Computed values

Task: estimate the one-shot HSE06 on r2SCAN+rVV10 orbitals and geometries result for a free-standing (001) film of 8 cation layers cut from polar orthorhombic (Pca21) ZrO2 (polar axis c, with 1 × (F⁻ added on the positive face and O replaced by F on the negative face) per 27 Å² cell) (remark: not checked against measurements; the k-mesh can miss a band edge).
Answer: ionisation energy (polarization's positive face) 7.15 eV, ionisation energy (polarization's negative face) 8.07 eV, electron affinity (polarization's positive face) 2.23 eV, electron affinity (polarization's negative face) 3.16 eV and theoretical band gap (counting any surface states) 4.91 eV

Q: What does r2SCAN+rVV10 give for an isolated slab with 8 metal-atom layers built from bulk ferroelectric Pca21 HfO2 in the (101) orientation (polar axis c, in-plane lattice relaxed, with areas as cut, with 1 × (OH⁻ added on the positive face and H⁺ added on the negative face) per 36 Å² cell) (remark: the same calculation in HSE06 missed its lab check; sensitive to the arrangement of H; the k-mesh can miss a band edge)?
A: The ionisation energy (from the bulk band edge, polarization's positive face) is 6.29 eV and the ionisation energy (from the bulk band edge, polarization's negative face) is 6.28 eV.

Q: What does r2SCAN+rVV10 give for an isolated slab with 4 metal-atom layers built from bulk ferroelectric Pca21 Hf0.5Zr0.5O2 in the (010) orientation (polar axis along c, alternating Hf and Zr planes, 2 H2O adsorbed per 27 Å² surface cell on each side) (remark: not checked against measurements; sensitive to the arrangement of H; the k-mesh can miss a band edge)?
A: The ionisation energy (mean of both faces) is 7.02 eV, the electron affinity (mean of both faces) is 2.41 eV and the theoretical band gap (counting any surface states) is 4.62 eV.